DFT results

compound  space group  functional  remark  result
Co2Pt3Cu7  Cmmm  r2SCAN+rVV10  doubtful: it includes the strain energy of another functional's geometry  formation energy -0.06 eV per atom
Al7P5As2  Cm, #8  PBEsol+D3(BJ)  -  theoretical widest gap near the Fermi level 1.315 eV; theoretical gap between filled and empty levels 1.315 eV